DFT results

MgO (space group Fm-3m); rVV10; formation enthalpy -2.92 eV/atom [measured: formation enthalpy = -601.6 kJ/mol (298 K, microcrystal)]
InNdLi₂ (space group No. 225); GGA-PBE (remark: not the ground state); formation enthalpy -0.15 eV/atom
Fe₂ZnSr₃O₆ (space group No. 123); GGA-PBEsol; formation enthalpy -2.01 eV/atom
tetragonal Ruddlesden–Popper Ni₃La₄O₁₀; PBE+U; formation enthalpy -2.72 eV/atom
Al₅NP₄ (space group No. 44); SCAN (remark: doubtful: it includes the strain energy of another functional's geometry); formation enthalpy -0.79 eV/atom
Si₂CGe (space group No. 31); PET-MAD-S 1.6 (machine-learned potential); formation enthalpy 0.16 eV/atom
ZnPbSe₂ (space group No. 187); rev-vdW-DF2; formation enthalpy -0.36 eV/atom
Pt₃Fe₅ (space group No. 229); revTPSS (remark: doubtful: it includes the strain energy of another functional's geometry); formation enthalpy -0.03 eV/atom
SnSi2 (space group Imm2); GGA-PBEsol (remark: doubtful: it includes the strain energy of another functional's geometry); formation enthalpy 0.12 eV/atom
Cr₁₂Lu₂As₇ (space group No. 6); GGA-PBE; formation enthalpy -0.25 eV/atom
SmCoAl (space group Pnma); GGA-PBE; formation enthalpy -0.39 eV/atom
K2NiF4-type ZrBa₂S₄; PET-OMat-S (machine-learned potential); formation enthalpy -1.91 eV/atom
AlInNSb (space group No. 8); PET-MAD-S 1.6 (machine-learned potential); formation enthalpy -0.26 eV/atom
InGaPSb (space group No. 25); PET-OMAD-S (machine-learned potential); formation enthalpy -0.13 eV/atom
Sr2RuNbO6 (space group P4/mbm); MACE-MPA-0 (machine-learned potential); formation enthalpy -2.50 eV/atom
VHfP₂ (space group No. 44); SCAN (remark: doubtful: it includes the strain energy of another functional's geometry); formation enthalpy -0.97 eV/atom
CdMg2Sb2 (space group P-3m1); WC; formation enthalpy -0.20 eV/atom
Ti₃ZrSi₄ (space group No. 6); PET-MAD-S 1.6 (machine-learned potential); formation enthalpy -0.83 eV/atom
TaScO₄ (space group No. 65); SevenNet-l3i5 (machine-learned potential); formation enthalpy -3.15 eV/atom
PtSe (space group No. 84); PET-MAD-S 1.6 (machine-learned potential); formation enthalpy -0.36 eV/atom
SnGaSr (space group No. 194); PBEsol+D3(BJ) (remark: doubtful: it includes the strain energy of another functional's geometry); formation enthalpy -0.62 eV/atom
Al₃GaTe₄ (space group No. 121); GGA-PBEsol; formation enthalpy -0.11 eV/atom
Cu2InScO4 (space group P-3m1); GGA-PBEsol; formation enthalpy -1.80 eV/atom
PbCsCl₃ (space group No. 38); PET-OMat-S (machine-learned potential); formation enthalpy -1.71 eV/atom